DFT results

HSE predicts that NbTa2Mo5 (I4/mmm) has a calculated band gap of 0.00 eV.
r2SCAN+D3(BJ) gives ZrY2N3 (P-3m1) (at 16 GPa) a calculated band gap of 0.00 eV.
sX-LDA predicts that Pt2CuSi (P4/mmm) (on the lattice of Rh2CuSi) has a calculated band gap of 0.00 eV.
N12 gives Si10GeC (Cm) a calculated band gap of 0.00 eV.
GGA-PBEsol gives TlCdInBr6 (P312) a calculated band gap of 2.17 eV.
HSE03 gives ordered Ge0.5Sn0.5S0.5Se0.5 (R-3m) a calculated band gap of 0.00 eV.
r2SCANh predicts that BiRhI6 (C2) (-2.25% uniaxial strain along [100], other dimensions held) has a calculated band gap of 1.79 eV.
MS1 gives K2NiF4-type dibarium stannate (applied [001]–[100] shear of +1.5%) a calculated band gap of 3.20 eV.
HSE predicts that SrMn2P2 (P-3m1) (on the lattice of CaMn2P2) (remark: doubtful: it relaxed to a cell whose proportions differ from the given one's by over 8%) has a calculated band gap of 0.00 eV.
HSE predicts that Zn2Mo (R-3m) (constrained to the MoPd2 lattice) has a calculated band gap of 0.00 eV.
LDA gives ordered MoS0.25Te1.75 (P3m1) (-2% uniaxial strain parallel to [0001]) a calculated band gap of 0.00 eV.
HSE predicts that MgBaPF (P4/nmm) (constrained to the BaMgAsF lattice) has a calculated band gap of 2.48 eV.
HSE predicts that AgRbC2 (P4/mmm) has a calculated band gap of 3.64 eV.
GGA-PBEsol gives AlGaIn4As6 (P3m1) a calculated band gap of 0.00 eV.
HSE gives InNi4La (F-43m) a calculated band gap of 0.00 eV.
evGW@r2SCAN predicts that ordered MgSn0.5Ge0.5S3 (R3) has a calculated band gap of 2.57 eV.
MVS gives Ga6N5P (P31m) (constrained to the Al6N5P lattice) a calculated band gap of 2.64 eV.
DD-PBE0 gives Rb2SBr4 (I4/mmm) a calculated band gap of 4.44 eV.
rVV10 gives SnTlF3 (R-3) a calculated band gap of 2.85 eV.
r²SCAN predicts that CoRh2Zn (Cmmm) (on the lattice of IrRh2Zn) has a calculated band gap of 0.00 eV.
WC gives SnGeS4 (P-42c) a calculated band gap of 1.12 eV.
HSE gives ZnSiSb2 (I-42d) a calculated band gap of 1.18 eV.
GGA-PBEsol predicts that ordered CsGeTe0.5Se0.5S2 (P1) has a calculated band gap of 1.33 eV.
SCAN predicts that ordered Rb0.5Na0.5AlSi (P4mm) has a calculated band gap of 0.00 eV.